Simulation summary

La2CN3Cl (Cmmm) was studied in GW (G0W0 from PBEsol), where its calculated maximum bandgap in the neighbourhood of the Fermi energy equals 2.604 eV and its calculated HOMO-LUMO energy gap ΔE_HL equals 2.604 eV.
A neutral lanthanum antisite on the aluminum site (site 1 of 3) in AgAl₄Cu₃La₂ (P4̄m2, no. 115) (30-site supercell, all Δμ = 0 relative to the elemental phases) was studied in DFT-HSE06 (remark: doubtful: it includes the strain energy of another functional's geometry), where its energy of formation equals 1.83 eV.
Within DD-RSH-CAM, O substituting for H (12-fold site) in Ba2H3Br (P-3m1) (8.33% O) (remark: doubtful) is found to have a calculated maximum bandgap in the neighbourhood of the Fermi energy of 3.322 eV, a total spin moment m_s of the cell of 0.500 μ_B and a largest local spin magnetic moment μ_spin of 0.152 μ_B.
Within DFT-HSE06, substitutional sulfur on the phosphorus site in Ag₂Li₂P₂Sr (R3̄m, no. 166) (1/8 substitution) (remark: doubtful: it includes the strain energy of another functional's geometry) is found to have an energy of substitution of -0.31 eV.
A neutral phosphorus antisite on the arsenic site in As₄Ca₃P₂Sr₃ (P6̄2m, no. 189) (36-site supercell, all Δμ = 0 relative to the elemental phases) was studied in DFT-PBEsol, where its energy of formation equals -0.02 eV.
Ga₃Ge₂NiSc₃ (P31m, no. 157) was studied in DFT (LDA), where its mean density of states in a window of roughly ±0.4 eV centred on E_F equals 0.489 states/eV per atom.
Within DFT-HSE06, the (100) face of BC₂LaY (I4mm, no. 107) (film thickness 7.5 Å) is found to have a VBM depth below vacuum of 3.80 eV.
Within DFT-r2SCAN, substitutional indium on the titanium site in NiAs-type SeTi (1/18 substitution) is found to have a mean density of states in a window of roughly ±0.4 eV centred on E_F of 0.660 states/eV per atom.
A neutral gold antisite on the palladium site (site 1 of 2) in AuPd₃ (I4/mmm, no. 139) (32-site supercell) was studied in DFT-PBEsol, where its mean density of states in a window of roughly ±0.4 eV centred on E_F equals 1.391 states/eV per atom.
Within PET-OMat-S (machine-learned potential), InSeTl (C2/m, no. 12) is found to have a formation energy of -0.37 eV/atom.
Hf₄InMgN₂ (P6̄m2, no. 187) was studied in OFR2, where its mean density of states in a window of roughly ±0.2 eV centred on E_F equals 0.417 states/eV per atom.
A neutral I vacancy in a sheet of CoTeI (36-atom cell, from the pure elements) was studied in WC (remark: doubtful: it includes the strain energy of another functional's geometry), where its energy of formation equals 2.10 eV.
Within HISS, a neutral tellurium-site vacancy (next to 4 Sc) in CsCu₂Sc₃Te₆ (C2/m, no. 12) (36-site supercell) is found to have a total spin moment m_s of the cell of 2 μ_B and a largest local spin magnetic moment μ_spin of 0.169 μ_B.
The (010) face of HgO₃Zn₂ (Fdd2, no. 43) (film thickness 15.3 Å) was studied in BEEF-vdW (remark: doubtful: it includes the strain energy of another functional's geometry), where its surface formation energy equals 0.66 J/m2.
Within DFT-HSE06, substitutional boron on the gallium site (site 2 of 4) in AlGa₄InP₆ (Pmm2, no. 25) (1/8 substitution) is found to have a calculated maximum bandgap in the neighbourhood of the Fermi energy of 1.829 eV and a calculated HOMO-LUMO energy gap ΔE_HL of 1.829 eV.
When undoped GaAs0.25Sb0.75 (alloy, F-43m) is measured, the band gap is 0.68 eV (polycrystal, 300 K, optical). A neutral antimony-site vacancy (site 1 of 2) in ordered GaAs₀.₂₅Sb₀.₇₅ (P4̄m2, no. 115) (32-site supercell) was studied in DFT-HSE06, where its calculated maximum bandgap in the neighbourhood of the Fermi energy equals 0.268 eV and its calculated HOMO-LUMO energy gap ΔE_HL equals 0.000 eV.
Within TM, a neutral Ag vacancy in Au5Ag4 (I4/mmm) (27-atom cell) is found to have a mean density of states in a window of roughly ±0.4 eV centred on E_F of 0.260 states/eV per atom.
Ti4AlCN2 (P63/mmc) was studied in DFT-PBEsol, where its formation energy equals -1.38 eV/atom.
Experiment gives CNb2 (Co2N type) a formation enthalpy of -44.5 kcal/mol (298 K). β-CNb₂ was studied in DFT-HSE06 (remark: doubtful: it includes the strain energy of another functional's geometry), where its formation energy equals -0.65 eV/atom.
As₂B₅P₂Sb (R3m, no. 160) was studied in WC, where its calculated maximum bandgap in the neighbourhood of the Fermi energy equals 0.267 eV and its calculated HOMO-LUMO energy gap ΔE_HL equals 0.267 eV.
In experiments on undoped Fe2O3 (R-3c), the band gap is 2.3 eV. Within r2SCANh, Co substituting for Fe in Rh2O3(II)-type Fe2O3 (Pbcn) (1 in 16) is found to have a calculated maximum bandgap in the neighbourhood of the Fermi energy of 1.702 eV, a calculated HOMO-LUMO energy gap ΔE_HL of 1.702 eV, a total spin moment m_s of the cell of 75 μ_B and a largest local spin magnetic moment μ_spin of 4.155 μ_B.
Within SCAN+rVV10, the (001) face of MoO₆Ta₂ (P4₂/mnm, no. 136) (film thickness 17.0 Å) is found to have an E_vac − E_F of 3.62 eV.
W substituting for V in NbVP (P31m) (1 in 9) was studied in PET-OMat-S (machine-learned potential), where its energy of substitution equals 0.97 eV.
The (111) face of Cu₃Sn (Pm3̄m, no. 221) (film thickness 4.4 Å) was studied in DFT-r2SCAN, where its mean nearest-neighbour distance equals 2.582 Å, its slab thickness between the outermost nuclei equals 2.729 Å and its minimum nearest-neighbour distance equals 2.532 Å.